DFT results

r²SCAN+rVV10, against HSE06's band edges gives a P atom occupying a S lattice site in NaYS<sub>2</sub> (R-3m) a donor ionization energy ΔE<sub>D</sub> from the conduction band edge of 2.70 eV, an acceptor level above the VBM of 1.30 eV and a deepest defect energy level (above the VBM or below the CBM, whichever is closer) of 1.30 eV.
HSE06+D3 predicts that ThZnAsN (R-3m) has a calculated energy band gap of 1.40 eV.
DFT-r2SCAN gives SrBeSi (P63/mmc) a magnetization M of 0.00 Bohr magnetons per atom.
DFT-r2SCAN predicts that CaMgSi (P-62m) has a formation enthalpy of -0.49 eV/atom.
r²SCAN+rVV10 gives Sr<sub>3</sub>AsN (Pnma) a volume of 26.0 Å^3/atom.
DFT-r2SCAN predicts that YThV<sub>2</sub>Si<sub>2</sub> (P4mm) has a magnetization M of 0.00 Bohr magnetons per atom.
VASP (PBE+U) predicts that the Ba-doped Ga<sub>25</sub>In<sub>11</sub>N<sub>36</sub> layer with a thickness of 10 nm has a trap level above the valence band edge of 0.9954 eV, a nonradiative electron capture barrier of 0.323 eV, a log₁₀ τ<sub>SRH</sub> of -6.06 s and an IQE at an injection current density of 1000 A cm⁻² of 52.5 %.
DFT-r2SCAN gives La<sub>3</sub>CuSiS<sub>7</sub> (P6<sub>3</sub>) a modulus of elasticity in shear of 35 GPa and a Young modulus of 89 GPa.
DFT-r2SCAN predicts that Rh3CuSn2 (P-3m1) has a volume of 15.4 Å^3/atom.
DFT-r2SCAN gives Na<sub>4</sub>CO<sub>4</sub> (C2/c) a formation enthalpy of -1.62 eV/atom.
r²SCAN+U gives CsVTeO<sub>6</sub> (P3) a volume of 17.1 Å^3/atom.
VASP (PBEsol) gives BP doped to 10^18.82 cm⁻³ with beryllium, grown at 1100 °C in 10^−1 bar of hydrogen with the anion chemical potential a fraction 0.3 of the way from the anion-poor to the anion-rich limit, and subsequently annealed at 700 °C a common logarithm of the number of holes per cubic centimeter of 18.62, a log10(compensating charge concentration [cm^-3]) of 12.08, a solid solubility as log10(atoms/cm³) of 19.78 and a chemical potential excess over saturation of -0.418 eV.
DFT-PBE gives Cs2Ni3Se4 (Fmmm) a volume of 28.5 Å^3/atom.
r²SCAN+rVV10 predicts that NbRhSn half-Heusler has a formation enthalpy of -0.58 eV/atom.
r²SCAN+rVV10 gives CdBr2 (R-3m) a calculated density of 5.24 g/cm3, a ΔE vs. competing phases of -110 meV atom⁻¹ and an E<sub>coh</sub> of 2.48 eV/atom. In experiments on CdBr2 (hexagonal), the density is 5.19 g/cm³ (298 K).
DFT-r2SCAN gives a neutral oxygen vacancy in 2H-BaNiO3 a net moment change per monovacancy (ΔM<sub>vac</sub>) of 0.00 μ_B.
DFT-HSE06 predicts that Sn<sub>2</sub>GeS<sub>6</sub> (P-31m) has a calculated energy band gap of 2.04 eV.
DFT-r2SCAN predicts that AcIr<sub>3</sub>B<sub>2</sub> (P6/mmm) has a magnetization M of 0.00 Bohr magnetons per atom.
DFT (LDA) predicts that Os<sub>2</sub>IrB<sub>2</sub> (I4/mmm) has a formation enthalpy of -0.04 eV/atom.
learned potential, on a structure that it relaxed and DFT didn't gives the (001) surface plane of TaRhTe<sub>4</sub> (Pmn2<sub>1</sub>) an O adsorption energy from a machine-learned potential (geometry optimized with that potential, not DFT) of 1.89 eV, a MLIP adsorption energy of CO at the MLIP-relaxed geometry, without DFT relaxation of -0.12 eV and an E<sub>ads</sub>(O) − E<sub>ads</sub>(CO) (ML potential energies and geometry, not DFT-relaxed) of 2.00 eV.
DFT-r2SCAN predicts that a H interstitial in LuRhPd<sub>2</sub> (P4/mmm) has a binding energy (BE) of one additional H atom of 0.51 eV, a ΔV<sub>rel</sub>(H_i) of 2.1 Å3 and a change in total cell magnetisation on addition of one hydrogen atom of 0.00 μ_B.
DFT-r2SCAN gives MgMo<sub>2</sub>O<sub>7</sub> (P2<sub>1</sub>/c) a magnetization M of 0.00 Bohr magnetons per atom.
an independent-particle absorption spectrum (r²SCAN+U, shifted to HSE06's gap) predicts that MoTeO<sub>6</sub> (R-3) (gap: HSE06, wavelength: 589, thickness: 500) has a calculated blueshift of the optical absorption onset from the electronic band gap of 0.51 eV, a n at 589 nm of 2.61 and a Δn at 589 nm of 0.054.
DFT-r2SCAN gives the (110) surface plane of BaAuSn (Imm2) a workfunction of 2.54 eV.
r²SCAN+rVV10 predicts that CaSnS3 (C2/c) has a formation enthalpy of -1.22 eV/atom.
PBEsol energies in the five-frequency model gives Pb in Ag at 750 °C and −0.8 GPa (remark: positive pressure is hydrostatic tension) an impurity diffusion activation energy of 1.64 eV.
DD-r²SCANH with spin-orbit coupling predicts that YAgSe<sub>2</sub> (Pnma) has a bandgap difference (lowest direct − fundamental, DD-r2SCANH) of 0.00 eV.
DFT-PBE gives the H–Si(O)–CH<sub>2</sub>–Si–OCH<sub>3</sub> dimer system subjected to +0.5% applied strain a strain and steric energy of 1.21 eV per dimer and an E<sub>ion</sub> of 3.84 eV.
r²SCAN+rVV10 predicts that fluorite-type NbH<sub>2</sub> has a calculated density of 6.75 g/cm3, a ΔE vs. competing phases of -140 meV atom⁻¹, an E<sub>coh</sub> of 4.10 eV/atom and a DOS at the Fermi level of 0.31 per eV per atom. Measurements on NbH2 (Fm-3m) find a cohesive energy of 4.13 eV per atom.
DFT-r2SCAN gives Pd<sub>5</sub>B<sub>2</sub> (C2/c) a formation enthalpy of -0.26 eV/atom. In experiments on it, the formation enthalpy is -179.3 kJ/mol (Mn5C2 type).
r²SCAN+rVV10 predicts that K<sub>2</sub>MgCl<sub>4</sub> (I4/mmm) has a volume of 26.5 Å^3/atom.
DFT-r2SCAN gives Lu3NiGa (C2/m) a maximum local magnetic moment of 0.11 μ_B, a magnetisation μ<sub>0M</sub> of 0.07 T, a modulus of the electron spin polarization P(E<sub>F</sub>) of 11 % and an energy gain of the FM state over the most stable alternative spin configuration of 15 meV per magnetic atom.